First-principles data

Crystal & Space group & Case & Method & Mean distance to the nearest neighbour [Å] & Mean distance from the Al site to its 4 nearest neighbours [Å] \\
\hline
In2Al2PSb3 & R3m & on the lattice of In2Ga2PSb3 & r²SCAN & 2.609 & 2.634 \\